Simulation summary

| Crystal | System | Method | Remark | Result |
|---|---|---|---|---|
| gaseous RuCp(allyl) | name: (allyl)(cyclopentadienyl)ruthenium | ωB97X-D3(BJ) | - | E_ZPE 4.242 eV |
| non-crystalline InGaZnO4 | H atom (neighbours In at 1.90 Å (which has 5 O), Zn at 2.12 Å (4 O), Ga at 2.14 Å (4 O); nearest O at 2.50 and 2.52 Å) at interstitial H (charge -1; as H on metal; nearest metals In at 1.9 Å, Zn at 2.1 Å, Ga at 2.1 Å, Zn at 2.3 Å and In at 3.1 Å) | LAK on r2SCAN geometries | such values missed their lab check, which had only other elements; a learned potential made the glass; usually not the lowest form at this charge | C_Q(²H) 0.036 MHz; quadrupolar asymmetry parameter η_Q 0.33 |